Calculated properties

formula & system & method & remark & absolute domain-to-domain energy difference of the defect [eV] \\
\hline
La in place of Hf paired with a vacancy of O at the 180° domain wall on (100) in polar orthorhombic (Pca21) Hf0.5Zr0.5O2 & with the tetragonal pattern kept and the polar layers in register, cations ordered in planes that alternate along c, charge +1, defect at (0, 0, 0) and (0.25, -0.25, 0.25) of the non-polar parent's cell, 3-fold O site, one defect per 51 Å² of wall & r2SCAN+rVV10 & not checked against measurements; the defect changes its form as the wall passes; the defect's form is only metastable; uncorrected for its images' field, which can attract the wall & 0.516 \\
a vacancy of O at the 180° domain wall on (010) in polar orthorhombic (Pca21) HfO2 & with the tetragonal pattern kept and the polar layers in register, charge +1, defect at (0.25, 0.75, 0.25) of the non-polar parent's cell, 3-fold O site, one defect per 53 Å² of wall & PBEsol on r2SCAN+rVV10 geometries & not checked against measurements; uncorrected for its images' field, which can attract the wall & 0.006 \\
substitutional La on the Hf site paired with one oxygen vacancy at the head-to-tail 90° (011) domain wall in Pca2₁ HfO₂ & a twin that exchanges b and c, by the operation (a,c,b), charge +1, defect at (0.5, 0, 0.5) and (0.25, -0.25, 0.75) of the non-polar parent's cell, 3-fold O site, one defect per 74 Å² of wall & PBEsol on r2SCAN+rVV10 geometries & not checked against measurements; the periodic cell distorts the wall's potential step; uncorrected for its images' field, which can attract the wall & 0.271 \\
paired La_Zr and V_O at the 180° DW on (100) in o-ZrO₂ (Pca2_1) & tetragonal distortion in phase across the boundary, polar layers not offset, net charge +1, pair at nonpolar parent coordinates (0, 0, 0) and (0.25, -0.25, 0.25), O site of coordination number 3, 51 Å² of boundary per pair & r2SCAN+rVV10 & not checked against measurements; the defect changes its form as the wall passes; the defect's form is only metastable; uncorrected for its images' field, which can attract the wall & 0.466 \\